Q: What does WC give for Pb2 S1 Se1 (I4_1/amd)?
A: The formation energy is -0.54 eV/atom.

Q: What does PBEsol give for Ag2 Bi1 Br6 Na1 (R3)?
A: The static dielectric constant is 12.5.

Task: estimate the HSE12s result for In1 Mn4 Nb1 (F-43m).
Answer: calculated band gap 0.00 eV

Q: What does PBEsol give for Ca2 Cu1 In1 P2 (P-6m2)?
A: The volume is 20.9 Å³/atom.

Q: What does PBEsol give for Ga1 Nb5 (P2/m) (remark: doubtful: it relaxed to a cell whose proportions differ from the given one's by over 8%)?
A: The volume is 17.0 Å³/atom.

Q: What does optB88-vdW give for Pd1 Ta2 (I4/mcm)?
A: The formation energy is -0.08 eV/atom.

Q: What does PBEsol give for half-Heusler LiAlSn?
A: The volume is 21.7 Å³/atom.

Q: What does rVV10 give for Hf1 Pt2 Se5 Te1 (P3m1) (ε_biax = -2.4% in the (0001) plane)?
A: The volume is 24.0 Å³/atom.

Q: What does r2SCAN give for As1 Ba1 Bi1 O6 (P312)?
A: The lowest optical phonon at the zone centre (negative if imaginary) is 90.53 cm⁻¹, the mean electronic relative permittivity is 3.812, the long-wavelength refractive index (mean over directions) is 1.952 and the birefringence (extraordinary less ordinary index) is -0.281.

Task: estimate the HSEsol result for L12 Mn3Ge (under biaxial strain of +2% in the (001) plane, other dimensions fixed).
Answer: calculated band gap 0.00 eV
In the lab, unstrained Mn3Ge (phase not stated) shows a band gap of 0 eV (a metal, no gap).

Q: What does PBEsol give for Cu2 Hf1 Rh4 Zr5 (I4mm)?
A: The volume is 17.0 Å³/atom.

Task: estimate the PET-OMat-S (machine-learned potential) result for Ag2ZnGeS2Te2 (Fmm2).
Answer: volume 26.5 Å³/atom

Q: What does PBEsol give for Al3 As3 In2 P2 (R3m)?
A: The mean electron effective mass is 0.09 m_e.

Q: What does PBEsol give for As1 Mg1 Sb1 (I2_12_12_1)?
A: The hole mass (harmonic mean over directions) is 0.258 m_e, the shear modulus (Hill average) is 14.50 GPa, the Young's modulus (Hill average) is 37.89 GPa, the highest zone-centre vibration of the computed cell is 280.4 cm⁻¹, the energy of mixing from MgAs2 and MgSb2 in the I4122 structure is -1.608 meV/atom and the Poisson's ratio (Hill average) is 0.307.

Q: What does vdW-DF3-opt1 give for Ag1 Rh1 (P-3m1)?
A: The calculated band gap is 0.00 eV.

Q: What does GFN1-xTB (tight binding) give for zinc blende SnGe?
A: The volume is 28.3 Å³/atom.